First-principles data

Ir in Fm-3m, Mn-N pair (Mn on Ir's site and interstitial N), 108-site supercell, 3.22 Å apart, sharing 2 host neighbours, N beside 4 Ir by PBEsol on rescaled r2SCAN geometries (remark: not checked against measurements) → pair binding energy (positive when binding is favorable) 0.001 eV
one S atom on suspended monolayer hexagonal BN with a 21.8° tilt boundary composed of pentagon and heptagon rings that has B–B bonds, side-asymmetric relaxed defect, upper side defined by convention by HSE06-D3(BJ) on r2SCAN+rVV10 geometries (remark: barely checked against measurements; a lower site may be missing) → E(host) + E(free atom) − E(host + atom) at the lowest-energy site 3.49 eV, energy relative to an adatom on the pristine sheet, at its deepest site -2.71 eV
atomic boron (one atom) on free-standing pristine ML 1H-WSe2 by RPBE-D3(0) on r2SCAN+rVV10 geometries (remark: barely checked against measurements; a lower site may be missing) → E(host) + E(free atom) − E(host + atom) at the lowest-energy site 3.08 eV
Cu in Fm-3m, Ni_Cu–Cl_Cu defect pair, 4.41 Å pair in a 108-site cell, parent sites 4.37 Å apart, 2 host atoms common to both first shells by r2SCAN (remark: this method missed its lab check on indium's pairs in Cu and Ag) → pair binding energy (positive when binding is favorable) 0.014 eV
Ru in P6_3/mmc, interstitial N paired with Mn substituting for Ru, 96-site supercell, pair distance 1.78 Å, no shared host neighbors, N coordinated to 3 Ru by r2SCAN (remark: not checked against measurements; the functionals find different magnetic states) → pair binding energy (positive when binding is favorable) 0.220 eV
one Fe atom on substrate-free monolayer 1H-WSe2 with an isolated O_Se point defect in the top Se sublayer by RPBE on r2SCAN+rVV10 geometries (remark: the same calculation in r2SCAN+rVV10 missed its lab check) → depth of the deepest binding site below the free-atom energy (positive if bound) 0.81 eV, energy of the transition state for crossing the sheet, with the free atom as zero 0.53 eV, energy at the most stable site relative to an adatom on the pristine sheet 0.02 eV, transition-state energy for passing through the sheet, relative to an adatom on the pristine sheet 1.36 eV
RuAl in Pm-3m, C-H pair (interstitial C and interstitial H), CsCl type structure, 108-site supercell, 1.99 Å apart, sharing 3 host neighbours, C beside 2 Al and 4 Ru, H beside 2 Al and 2 Ru by PBEsol on rescaled r2SCAN geometries (remark: not checked against measurements) → pair binding energy (positive when binding is favorable) -0.654 eV
CuAl2 in I4/mcm, interstitial O paired with Ru substituting for Cu, θ phase, supercell of 96 sites, pair separation 3.82 Å, 1 common host neighbour, O coordinated by 4 Al by RPBE on rescaled r2SCAN geometries (remark: not checked against measurements) → pair binding energy (positive when binding is favorable) 0.123 eV
Rh in Fm-3m, interstitial N paired with Ti substituting for Rh, 108-site supercell, pair separation 2.03 Å, 4 common host neighbors, N coordinated by 5 Rh by PBEsol on rescaled r2SCAN geometries (remark: not checked against measurements; the interaction reaches far, so further shells and periodic images may matter) → pair binding energy (positive when binding is favorable) 0.406 eV
1T-HfSe2 monolayer, free-standing, with adjacent upper-face and lower-face Se vacancies at minimum separation and one Ca atom by HSE06+rVV10 on r2SCAN+rVV10 geometries (remark: the same calculation in r2SCAN+rVV10 missed its lab check; the empty opening is metastable) → depth of the deepest binding site below the free-atom energy (positive if bound) 2.92 eV, energy at the most stable site relative to an adatom on the pristine sheet 0.16 eV
one Cd atom on free-standing monolayer GaSe with one Se vacancy in the upper face by HSE06+rVV10 on r2SCAN+rVV10 geometries (remark: the same calculation in r2SCAN+rVV10 missed its lab check; a lower state that displaces an atom of the sheet isn't counted) → depth of the deepest binding site below the free-atom energy (positive if bound) 0.35 eV, energy at the most stable site relative to an adatom on the pristine sheet -0.17 eV
one Cl atom on suspended 1H-WS2 monolayer with a closest-spaced top–bottom pair of S vacancies by RPBE-D3(0) on r2SCAN+rVV10 geometries (remark: barely checked against measurements) → E(host) + E(free atom) − E(host + atom) at the lowest-energy site 2.85 eV, deepest-site binding energy relative to ½ Cl2 (negative if favourable) -1.55 eV, energy relative to an adatom on the pristine sheet, at its deepest site -2.00 eV
one Zn atom on substrate-free monolayer 1H-MoSe2 with an isolated O_Se point defect in the top Se sublayer by RPBE on r2SCAN+rVV10 geometries (remark: the same calculation in r2SCAN+rVV10 missed its lab check) → depth of the deepest binding site below the free-atom energy (positive if bound) -0.21 eV, energy of the transition state for crossing the sheet, with the free atom as zero 4.28 eV, energy at the most stable site relative to an adatom on the pristine sheet 0.07 eV, transition-state energy for passing through the sheet, relative to an adatom on the pristine sheet 4.14 eV
NiSi in Pnma, F-O pair (F off-centre on a vacant Si site and O off-centre on a vacant Ni site), MnP type structure, 96-site supercell, 4.93 Å apart, on lattice sites 3.75 Å apart, sharing no host neighbours, F beside 3 Ni, O beside 3 Si by RPBE on rescaled r2SCAN geometries (remark: not checked against measurements; may include binding to the vacancies beside the guests; the interaction reaches far, so further shells and periodic images may matter) → pair binding energy (positive when binding is favorable) 0.091 eV
Mo in Im-3m, Cl_Mo–S_Mo defect pair, separated by 4.49 Å in a supercell with 108 lattice sites, nominal site-to-site distance 4.46 Å, 1 host atom adjacent to both by RPBE on rescaled r2SCAN geometries (remark: the same calculation in r2SCAN missed its lab check on indium's pairs in Cu and Ag; may not be converged with the k-mesh) → pair binding energy (positive when binding is favorable) -0.045 eV
S (one atom) on suspended graphene with a 21.8° tilt boundary of pentagons and heptagons by HSE06-D3(BJ) on r2SCAN+rVV10 geometries (remark: barely checked against measurements; a lower site may be missing) → E(host) + E(free atom) − E(host + atom) at the lowest-energy site 1.00 eV, energy relative to an adatom on the pristine sheet, at its deepest site -0.47 eV
one P atom on free-standing monolayer h-BN with a four-vacancy pore of one removed N and its three neighbours, its 6 rim atoms exchanged for O by rev-vdW-DF2 on r2SCAN+rVV10 geometries (remark: barely checked against measurements) → E(host) + E(free atom) − E(host + atom) at the lowest-energy site 0.19 eV, energy relative to an adatom on the pristine sheet, at its deepest site -0.03 eV
1T-HfSe2 monolayer, free-standing, with adjacent upper-face and lower-face Se vacancies at minimum separation and one Y atom by HSE06+rVV10 on r2SCAN+rVV10 geometries (remark: the same calculation in r2SCAN+rVV10 missed its lab check; the empty opening is metastable) → depth of the deepest binding site below the free-atom energy (positive if bound) 4.56 eV, energy at the most stable site relative to an adatom on the pristine sheet -0.42 eV
Al in Fm-3m, Ru-N pair (Ru on Al's site and interstitial N), 108-site supercell by PBEsol on rescaled r2SCAN geometries (remark: not checked against measurements; may not be converged with the k-mesh) → binding energy of the lowest-energy configuration found (positive = attractive) 0.030 eV
one Cr atom on free-standing pristine monolayer MoS2 in the 1H phase, under 2% biaxial tension by r2SCAN+rVV10 (remark: this method missed its lab check) → depth of the deepest binding site below the free-atom energy (positive if bound) 1.51 eV, energy of the transition state for crossing the sheet, with the free atom as zero 0.79 eV, ΔE at the most stable site vs. bulk Cr 2.24 eV, relative energy of the pass-through transition state (zero: Cr atom in its bulk) 4.53 eV
Co in Fm-3m, N-N pair (interstitial N), 108-site supercell, 3.66 Å apart, sharing 1 host neighbour, each N beside 6 Co by RPBE on rescaled r2SCAN geometries (remark: not checked against measurements) → pair binding energy (positive when binding is favorable) -0.016 eV
Nb adatom on free-standing 1H-MoTe2 monolayer with a Mo monovacancy by RPBE on r2SCAN+rVV10 geometries (remark: the same calculation in r2SCAN+rVV10 missed its lab check) → depth of the deepest binding site below the free-atom energy (positive if bound) 10.50 eV, energy of the transition state for crossing the sheet, with the free atom as zero -3.46 eV, energy at the most stable site relative to an adatom on the pristine sheet -8.80 eV, transition-state energy for passing through the sheet, relative to an adatom on the pristine sheet -1.76 eV
one Cd atom on substrate-free monolayer 1H-WS2 with an isolated O_S point defect in the top S sublayer by r2SCAN+rVV10 (remark: this method missed its lab check) → depth of the deepest binding site below the free-atom energy (positive if bound) 0.38 eV, energy of the transition state for crossing the sheet, with the free atom as zero 7.95 eV, ΔE at the most stable site vs. bulk Cd 0.95 eV, relative energy of the pass-through transition state (zero: Cd atom in its bulk) 9.28 eV, energy at the most stable site relative to an adatom on the pristine sheet -0.17 eV, transition-state energy for passing through the sheet, relative to an adatom on the pristine sheet 8.17 eV
single Ga atom on freestanding pristine monolayer PtS2 in the 1T phase by r2SCAN+rVV10 (remark: this method missed its lab check; at its deepest site the atom has taken the place of one Pt, which it pushed off) → depth of the deepest binding site below the free-atom energy (positive if bound) 3.02 eV, ΔE at the most stable site vs. bulk Ga 0.01 eV
one Sc atom on substrate-free monolayer 1H-MoTe2 with an isolated O_Te point defect in the top Te sublayer by r2SCAN+rVV10 (remark: this method missed its lab check; at its deepest site the atom has taken the place of one Mo, which it pushed off) → depth of the deepest binding site below the free-atom energy (positive if bound) 4.80 eV, ΔE at the most stable site vs. bulk Sc -0.61 eV, energy at the most stable site relative to an adatom on the pristine sheet -2.95 eV
one Cl atom on free-standing monolayer h-BN with a single N vacancy, the relaxed defect's two sides differ, and one is called the upper by HSE06-D3(BJ) on r2SCAN+rVV10 geometries (remark: barely checked against measurements) → E(host) + E(free atom) − E(host + atom) at the lowest-energy site 4.70 eV, deepest-site binding energy relative to ½ Cl2 (negative if favourable) -3.38 eV, energy relative to an adatom on the pristine sheet, at its deepest site -4.20 eV
1T-ZrS2 monolayer, free-standing, with adjacent upper-face and lower-face S vacancies at minimum separation and one Cd atom by HSE06+rVV10 on r2SCAN+rVV10 geometries (remark: the same calculation in r2SCAN+rVV10 missed its lab check; the empty opening is metastable) → depth of the deepest binding site below the free-atom energy (positive if bound) 1.07 eV, energy of the transition state for crossing the sheet, with the free atom as zero 0.49 eV, energy at the most stable site relative to an adatom on the pristine sheet -0.85 eV, transition-state energy for passing through the sheet, relative to an adatom on the pristine sheet 0.71 eV
one W atom on free-standing pristine monolayer 1T-PtSe2 by RPBE on r2SCAN+rVV10 geometries (remark: the same calculation in r2SCAN+rVV10 missed its lab check; may not be converged; at its deepest site the atom has taken the place of one Pt, which it pushed off) → depth of the deepest binding site below the free-atom energy (positive if bound) 5.04 eV
one Li atom on free-standing monolayer h-BN with a single B vacancy, at 4% biaxial tension by r2SCAN+rVV10 (remark: this method missed its lab check) → depth of the deepest binding site below the free-atom energy (positive if bound) 4.94 eV, energy of the transition state for crossing the sheet, with the free atom as zero -4.01 eV, ΔE at the most stable site vs. bulk Li -3.31 eV, relative energy of the pass-through transition state (zero: Li atom in its bulk) -2.39 eV, energy at the most stable site relative to an adatom on the pristine sheet -4.78 eV, transition-state energy for passing through the sheet, relative to an adatom on the pristine sheet -3.86 eV
V adatom on a free-standing 1T-SnS2 monolayer containing a single top-layer S vacancy by rev-vdW-DF2 on r2SCAN+rVV10 geometries (remark: the same calculation in r2SCAN+rVV10 missed its lab check; a lower state that displaces an atom of the sheet isn't counted) → depth of the deepest binding site below the free-atom energy (positive if bound) 6.96 eV, energy at the most stable site relative to an adatom on the pristine sheet -1.92 eV
one Se atom on free-standing monolayer 1H-WSe2 with two Se vacancies, one in each face and as close as they can be by r2SCAN+rVV10 (remark: barely checked against measurements) → E(host) + E(free atom) − E(host + atom) at the lowest-energy site 5.06 eV, energy relative to an adatom on the pristine sheet, at its deepest site -3.80 eV
atomic carbon (one atom) on free-standing pristine ML 1H-WS2 by r2SCAN+rVV10 (remark: barely checked against measurements; a lower state that displaces an atom of the sheet isn't counted) → E(host) + E(free atom) − E(host + atom) at the lowest-energy site 2.60 eV